Calculated properties

DFT (PBEsol) run on monoclinic CuInF4 (space group C2/m) finished: lattice constant a = 6.904 Å, lattice constant b = 7.327 Å, lattice constant c = 3.351 Å